DFT results

Within r²SCAN, TmNi2Al3 (space group P6/mmm) is found to have an optical absorption per unit volume of a small spherical particle in water between 400 and 700 nm of 20 μm²/μm³ and an optical absorption per unit volume of a small spherical particle in water between 700 and 1350 nm of 6.3 μm²/μm³.

BaPtAgSn2 (space group P4/nmm) was studied in r²SCAN, where its optical absorption per unit volume of a small spherical particle in water between 400 and 700 nm equals 29 μm²/μm³ and its optical absorption per unit volume of a small spherical particle in water between 700 and 1350 nm equals 6.5 μm²/μm³.

Ca2Pd3PtAl4 (space group P-4m2) was studied in r²SCAN, where its optical absorption per unit volume of a small spherical particle in water between 400 and 700 nm equals 34 μm²/μm³ and its optical absorption per unit volume of a small spherical particle in water between 700 and 1350 nm equals 3.1 μm²/μm³.

Within r²SCAN, Y6PtSe5 (space group C2/m) is found to have an optical absorption per unit volume of a small spherical particle in water between 400 and 700 nm of 23 μm²/μm³ and an optical absorption per unit volume of a small spherical particle in water between 700 and 1350 nm of 9.6 μm²/μm³.

Ni4AlSi (space group C2/m) was studied in r²SCAN, where its optical absorption per unit volume of a small spherical particle in water between 400 and 700 nm equals 26 μm²/μm³ and its optical absorption per unit volume of a small spherical particle in water between 700 and 1350 nm equals 6.3 μm²/μm³.

Within r²SCAN, ScRhPtSn (space group F-43m) is found to have an optical absorption per unit volume of a small spherical particle in water between 400 and 700 nm of 15 μm²/μm³ and an optical absorption per unit volume of a small spherical particle in water between 700 and 1350 nm of 9.1 μm²/μm³.

Zr3Pt (space group Pm-3n) was studied in r²SCAN, where its optical absorption per unit volume of a small spherical particle in water between 400 and 700 nm equals 15 μm²/μm³ and its optical absorption per unit volume of a small spherical particle in water between 700 and 1350 nm equals 3.7 μm²/μm³.

BaAu6Ge2 (space group P4/mmm) was studied in r²SCAN, where its optical absorption per unit volume of a small spherical particle in water between 400 and 700 nm equals 17 μm²/μm³ and its optical absorption per unit volume of a small spherical particle in water between 700 and 1350 nm equals 5.0 μm²/μm³.